Calculated properties

Compound & Symmetry & Theory & Remark & Result \\
\hline
rutile-type cobalt(II) fluoride & - & r2SCAN+U & - & Δa/a (%) per 1% ΔV/V 0.41; Δc/c (%) per 1% ΔV/V 0.17 \\
monoclinic Ba₃Bi₂(PO₄)₄ & C2/c, no. 15 & r2SCAN & - & Δa/a (%) per 1% ΔV/V 0.54; per cent change in b-axis length for a unit-cell volume change of 1 per cent 0.08; Δc/c (%) per 1% ΔV/V 0.28 \\
tetragonal MnCuAs & P4/nmm & r2SCAN & - & Δa/a (%) per 1% ΔV/V 0.44; Δc/c (%) per 1% ΔV/V 0.12 \\
CuAlSeS & Cc & r2SCAN & - & Δa/a (%) per 1% ΔV/V 0.36; per cent change in b-axis length for a unit-cell volume change of 1 per cent 0.35; Δc/c (%) per 1% ΔV/V 0.32 \\
hexagonal HfPdAs & P6̄2m, no. 189 & r2SCAN & - & Δa/a (%) per 1% ΔV/V 0.33; Δc/c (%) per 1% ΔV/V 0.35 \\
CaAl2Si2-type BaMg₂As₂ & P3̄m1, no. 164 & r2SCAN+rVV10 & - & Δa/a (%) per 1% ΔV/V 0.34; Δc/c (%) per 1% ΔV/V 0.32 \\
monoclinic ScIrO₄ & P2₁/c, no. 14 & r2SCAN & - & Δa/a (%) per 1% ΔV/V 0.39; per cent change in b-axis length for a unit-cell volume change of 1 per cent 0.28; Δc/c (%) per 1% ΔV/V 0.36 \\
CaCu5-type SrPt₅ & - & r2SCAN & - & Δa/a (%) per 1% ΔV/V 0.41; Δc/c (%) per 1% ΔV/V 0.18 \\
orthorhombic Ca₂MgPt₂ & Immm, no. 71 & r2SCAN & - & Δa/a (%) per 1% ΔV/V 0.25; per cent change in b-axis length for a unit-cell volume change of 1 per cent 0.25; Δc/c (%) per 1% ΔV/V 0.50 \\
Y5Ge3C & P63/mcm & r2SCAN & - & Δa/a (%) per 1% ΔV/V 0.28; Δc/c (%) per 1% ΔV/V 0.43 \\
CaZnCo2F8 & Cmmm & r2SCAN+U & - & Δa/a (%) per 1% ΔV/V 0.37; per cent change in b-axis length for a unit-cell volume change of 1 per cent 0.44; Δc/c (%) per 1% ΔV/V 0.19 \\
hexagonal AgCuGa₂O₄ & P6̄m2, no. 187 & r2SCAN & - & Δa/a (%) per 1% ΔV/V 0.41; Δc/c (%) per 1% ΔV/V 0.18 \\
Bi6WO12 & R-3 & r2SCAN+rVV10 & - & Δa/a (%) per 1% ΔV/V 0.39; Δc/c (%) per 1% ΔV/V 0.21 \\
monoclinic ZnBe₂Se₃ & Cc, no. 9 & r2SCAN & - & Δa/a (%) per 1% ΔV/V 0.33; per cent change in b-axis length for a unit-cell volume change of 1 per cent 0.33; Δc/c (%) per 1% ΔV/V 0.34 \\
perovskite scandium chromite & - & r2SCAN+U & - & Δa/a (%) per 1% ΔV/V 0.18; per cent change in b-axis length for a unit-cell volume change of 1 per cent 0.48; Δc/c (%) per 1% ΔV/V 0.33 \\
hexagonal Zr₅RuSb₃ & P6₃/mcm, no. 193 & r2SCAN & In frozen waves, with the same functional and other k-points, the mode nearest to the one at 50i cm⁻¹ lies at 38i, so that frequency is doubtful & Δa/a (%) per 1% ΔV/V 0.32; Δc/c (%) per 1% ΔV/V 0.36 \\
CuAuSn & I4/mmm & r2SCAN & - & Δa/a (%) per 1% ΔV/V 0.42; Δc/c (%) per 1% ΔV/V 0.16 \\
orthorhombic SrYAgSe₃ & Cmcm, no. 63 & r2SCAN+rVV10 & - & Δa/a (%) per 1% ΔV/V 0.26; per cent change in b-axis length for a unit-cell volume change of 1 per cent 0.39; Δc/c (%) per 1% ΔV/V 0.36 \\
tetragonal In₂SeS₂ & I4₁md, no. 109 & r2SCAN+rVV10 & - & Δa/a (%) per 1% ΔV/V 0.30; Δc/c (%) per 1% ΔV/V 0.39 \\
alpha-titanium & P6₃/mmc, no. 194 & r2SCAN & - & Δa/a (%) per 1% ΔV/V 0.33; Δc/c (%) per 1% ΔV/V 0.33 \\
orthorhombic La₃BiO₇ & Cmcm, no. 63 & r2SCAN & - & Δa/a (%) per 1% ΔV/V 0.42; per cent change in b-axis length for a unit-cell volume change of 1 per cent 0.30; Δc/c (%) per 1% ΔV/V 0.27 \\
Tl2O & R-3m & r2SCAN+rVV10 & - & Δa/a (%) per 1% ΔV/V 0.20; Δc/c (%) per 1% ΔV/V 0.61 \\
BaCr2(P2O7)2 & P-1 & r2SCAN+U & - & Δa/a (%) per 1% ΔV/V 0.26; per cent change in b-axis length for a unit-cell volume change of 1 per cent 0.24; Δc/c (%) per 1% ΔV/V 0.47 \\
monoclinic LaSc₃(BO₃)₄ (lanthanum scandium borate) & C2/c, no. 15 & r2SCAN & - & Δa/a (%) per 1% ΔV/V 0.54; per cent change in b-axis length for a unit-cell volume change of 1 per cent 0.08; Δc/c (%) per 1% ΔV/V 0.46 \\